DFT results

formula  space group  system  theory  remark  result
CaCuAuSn2  P-1  -  SOGGA  doubtful: it includes the strain energy of another functional's geometry  formation energy per atom -0.43 eV atom⁻¹
Nb2S5  Pnma  -  optB86b-vdW  -  electron band mass 0.79 mₑ
La3MnAlS7  P6_3  FM ordering  DFT (PBEsol)  -  average volume per atom 22.0 A^3/atom
TaOsAgO6  P312  biaxial ε∥ = -1%, (0001) plane  DFT (LDA)  -  magnetic moment 0.14 μ_B/atom
Ag5Te2Se  C2/c  biaxial ε∥ = +1.2%, (001) plane  DFT (PBEsol)  -  E_strained − E_unstrained 1.438 meV/atom; mean biaxial stress (tension positive) 0.799 GPa
wurtzite magnesium selenide  -  -2.25% strain applied along the [11-20] axis  DFT (PBEsol)  -  average volume per atom 26.0 A^3/atom
Nb7Sn  I4/mmm  -  MACE-MPA-0 (machine-learned potential)  -  average volume per atom 18.5 A^3/atom
Rh2AgGe  Pm-3m  -  WC  doubtful: it includes the strain energy of another functional's geometry  energy relative to the Fm-3m ordering -35.74 meV/atom